| crystal | symmetry | theory | bulk modulus K [GPa] |
|---|---|---|---|
| CaMnSi | P4/nmm, #129 | r2SCAN+rVV10 | 60 |
| Ca$_{6}$Mg$_{2}$Ir | Fm$\bar{3}$m, #225 | r²SCAN | 23 |
| Ba2TiO3(TeO3) | R3 | r²SCAN | 67 |
| Zr6Pt7Ga16 | Fm-3m | r²SCAN | 135 |
| Sc$_{2}$Mg$_{3}$Ni$_{2}$ | Cmmm, #65 | r²SCAN | 60 |
| Rh4Ir | I4/m | r²SCAN | 303 |
| Mg$_{14}$TiVO$_{16}$ | Pmmm, #47 | r2SCAN+U | 168 |
| TiRuPtGa | I$\bar{4}$m2, #119 | r²SCAN | 224 |
| SrPd$_{5}$Te$_{2}$ | Immm, #71 | r²SCAN | 97 |
| ScTi$_{4}$Ir$_{5}$ | P4/mmm, #123 | r²SCAN | 222 |
| Sm$_{2}$Zn$_{17}$ | R$\bar{3}$m, #166 | r²SCAN | 94 |
| Ru$_{2}$HfIn | Fm$\bar{3}$m, #225 | r²SCAN | 199 |
| ScMnNiP2 | I-4m2 | r²SCAN | 134 |
| VPdPt | Cmcm, #63 | r²SCAN | 204 |
| Mn4FeC2 | C2 | r²SCAN | 130 |
| CaPtGe | Imm2 | r²SCAN | 95 |
| 6H-perovskite LiBa$_{3}$Os$_{2}$O$_{9}$ | - | r²SCAN | 94 |
| SrRuIrB$_{2}$ | I$\bar{4}$m2, #119 | r²SCAN | 102 |
| Mg$_{4}$CdS$_{5}$ | I$\bar{4}$m2, #119 | r²SCAN | 60 |
| Ca$_{2}$AlF$_{8}$ | C2/m, #12 | r²SCAN | 73 |
| MnRhIrO$_{6}$ | P$\bar{3}$1c, #163 | r2SCAN+U | 103 |
| Y2FeNi3Ge4 | P-4m2 | r²SCAN | 126 |
| SrGaH$_{5}$ | Pnma, #62 | r²SCAN | 27 |
| La$_{4}$RuSn$_{2}$ | C2/m, #12 | r²SCAN | 53 |